crystal  symmetry  system  theory  remark  mean electron effective mass [electron masses]  lab value
LaZrNO2  Pmma  -  rSCAN  -  0.56  -
Ga2B2N3P  Amm2  -  GGA-PBE  -  0.25  -
SnSi3C4  P-43m  +1% biaxial strain in the (111) plane  GFN1-xTB (tight binding)  -  0.54  -
Ruddlesden-Popper Sr2ZrO4  I4/mmm  -2.4% uniaxial strain along [001]  GGA-PBEsol  doubtful  0.52  -
Ba2Nb2O7  Cmc21  on the lattice of Sr2Nb2O7  GGA-PBEsol  -  0.75  -
CsGeI3  R3m  +1% biaxial strain in the (11-20) plane  r²SCAN  -  0.31  -
CrO3  Ama2  (001) biaxial strain, ε = -2.4%  vdW-DF2  doubtful: the k-points may have missed a band edge, or a crossing of bands  5.55  -
Sr2BiTaO6  Pmm2  -  r2SCAN+rVV10  -  2.48  -
wurtzite MgO  P63mc  -  r2SCAN+D4  -  0.37  -
YScSi2O7  C2  -  rSCAN  -  1.93  -
Mg2Zn3O5  R3m  -  GGA-PBE  -  0.23  -
BaB2C6  Amm2  -  r²SCAN  -  0.62  -
zincblende AlSb  -  ε_biax = +3% in the (111) plane, all other strains zero  GGA-PBEsol  -  0.16  unstrained AlSb (F-43m): electron mass 0.3 m_e (mean value)
SnSi3Se8  P-4  -  GGA-PBEsol  -  0.41  -
Hf2ZrTiO8  P2  -0.8% [001] uniaxial strain  GGA-PBE  -  0.95  -
MgCdZnS3  P3m1  -  DFT-LDA  -  0.23  -
Mo2Se3Te  Imm2  (010) biaxial strain, ε = -1.5%  rev-vdW-DF2  doubtful  0.50  -
LiAsO3  R-3c  ε_biax = +1.5% in the (0001) plane, all other strains zero  GLLB-SC  -  0.57  -
Zn2HfSnO6  R3  (10-10) biaxial strain, ε = -0.8%  r²SCAN  -  0.31  -
Mg4ZnS5  C2/m  -  GGA-PBE  -  0.36  -
GeSi5N8  I-4  +4.5% biaxial strain in the (100) plane, other dimensions held  GGA-PBEsol  -  0.44  -
Sc5B2N7  R3m  -  r²SCAN  -  0.30  -
In2PI  R3m  at 1 GPa  PBE+D3(BJ)  doubtful  0.38  -
K3Cl2Br  P-3m1  (0001) biaxial strain, ε = -2%  SCAN  -  0.39  -
cubic CaTiO3  Pm-3m  -  GGA-PBEsol  -  0.53  -
TaVO5  P21/m  -  DFT-LDA  doubtful  2.89  -
LaYO3  P3m1  -  r²SCAN  -  1.02  -
BaSr2MgGe2O8  P-3m1  (0001) biaxial strain, ε = -3%  GGA-PBE  -  0.39  -
BaZn2F6  P-3m1  -  GGA-PBEsol  -  0.61  -
LaLuAl2O6  Imm2  -  DFT-LDA  -  0.88  -
Zr2GeSiO8  C2/m  -  vdW-DF-C09  -  0.40  -
Sn2GeSi3N8  Pm  -  GGA-PBE  -  0.34  -